Simulation summary

* bulk Janus 3R-MoSSe: HSE06@PBE computed direct band gap 2.207 eV